Computed values

At the PBEsol level, BiRh9P5 in No. 1 (pair in the close arrangement) shows a density of states within about 0.4 eV of the Fermi level of 0.435 states/eV per atom and an interaction energy of the pair (negative for attraction) of 0.831 eV.
At the HISS level, Nb4TaSr2CO8 in No. 42 (middle one of the dopant pairs) shows a density of states within about 0.4 eV of the Fermi level of 0.112 states/eV per atom.
According to r2SCAN+rVV10, a neutral Co-on-Ru antisite defect (site 2 of 3) in CoRu5Sc6 in No. 71 (simulation box of 24 atoms) has a density of states within about 0.4 eV of the Fermi level of 0.741 states/eV per atom.
At the revTPSS level, Mg-site Mn (next to 5 Au, 3 In and 6 Mg) in InAu3Mg4 in No. 166 (doped with 25% manganese) shows a density of states within about 0.4 eV of the Fermi level of 0.361 states/eV per atom, a spin polarisation near the Fermi level of -17.28 %, a net spin moment of the cell of 3.86 μB and a largest spin moment on one atom of 3.841 μB.
At the HSE06 level, Au substituting for V in D022 VAl3 in I4/mmm (11.1% Au) (remark: doubtful: the average over energy may be far from the value at the Fermi level itself, and can even change the other way) shows a density of states within about 0.4 eV of the Fermi level of 0.159 states/eV per atom.
At the LDA level, a neutral vacancy on the O sublattice (5-fold site) in IrCa2O4 in No. 65 (simulation box of 28 atoms) shows a density of states within about 0.4 eV of the Fermi level of 0.498 states/eV per atom.
According to r2SCAN, neutral C in an interstitial position in AlB2-type niobium diboride in No. 191 (simulation box of 24 atoms) has a density of states within about 0.4 eV of the Fermi level of 0.282 states/eV per atom.
According to LDA, Sn4MoS10 in No. 12 has a density of states within about 0.4 eV of the Fermi level of 0.351 states/eV per atom, a spin polarisation near the Fermi level of 9.98 % and a largest spin moment on one atom of 0.660 μB.
At the HSE06 level, Si-site Bi (site 1 of 3) in Ni2VSi3 in No. 115 (doped with 16.7% bismuth) shows a density of states within about 0.4 eV of the Fermi level of 0.305 states/eV per atom, a spin polarisation near the Fermi level of 19.13 %, a net spin moment of the cell of 4.076 μB and a largest spin moment on one atom of 1.891 μB.
According to HSE06, a neutral vacancy on the Yb sublattice in In5CoYb in No. 123 (simulation box of 28 atoms) (remark: doubtful) has a density of states within about 0.4 eV of the Fermi level of 0.395 states/eV per atom.
According to HSE12s, Sn-site As in A15 SnV3 (1-in-8 replacement) has a density of states within about 0.4 eV of the Fermi level of 0.776 states/eV per atom.
According to r2SCAN+rVV10, neutral H in an interstitial position in Al3Cu2NiIr2 in No. 35 (simulation box of 32 atoms) has a density of states within about 0.4 eV of the Fermi level of 0.460 states/eV per atom.
According to vdW-DF2, VTi3Si2Ge2 in No. 47 has a density of states within about 0.4 eV of the Fermi level of 0.661 states/eV per atom.
At the HSE06 level, a neutral vacancy on the Ti sublattice (6-fold site) in SnTi4N2O in No. 187 (simulation box of 32 atoms) shows a density of states within about 0.4 eV of the Fermi level of 0.408 states/eV per atom.
At the HSE06 level, AlPt3 in No. 140 shows a density of states within about 0.4 eV of the Fermi level of 0.391 states/eV per atom.
At the SOGGA level, a neutral Ga vacancy (next to 3 P and 1 Sb) in In4Ga2P3Sb3 in P1 (36-atom cell) shows a density of states within about 0.4 eV of the Fermi level of 0.158 states/eV per atom.